With PBEsol, we obtain for HfMoTi2O8 in Cmmm, No. 65 a volume per atom of 11.1 Å³/atom. With MACE-MPA-0 (machine-learned potential), we obtain for ordered SnSe0.75S0.25 in Pm-3m, No. 221 (same cell size and shape as Pb4Se3S) an aggregate compressional wave velocity V_P of 3.353 km s⁻¹, a shear sound speed (polycrystalline) of 1.929 km s⁻¹ and a Θ_D (elastic) of 206.4 K. Calculations on MoFe2Al in I4/mmm (-4.5% biaxial strain in the (001) plane) with PBE yield a unit-cell edge length a of 4.005 angstrom, a lattice parameter c of 6.167 angstrom, a crystal density of 7.879 g/cm³, a mean nearest-neighbor separation of 2.527 angstrom, a shortest Mo nearest-neighbour distance of 2.527 angstrom and a longest Mo–neighbour distance in the first coordination sphere of 2.527 angstrom. With PBEsol, we obtain for Ca3NiReSe7 in I4mm, No. 107 (under an applied pressure of 4.5 GPa) a unit-cell edge length a of 4.035 angstrom, a lattice parameter c of 30.87 angstrom, a crystal density of 6.065 g/cm³, a mean nearest-neighbor separation of 2.533 angstrom, a shortest Re nearest-neighbour distance of 2.416 angstrom and a longest Re–neighbour distance in the first coordination sphere of 2.440 angstrom.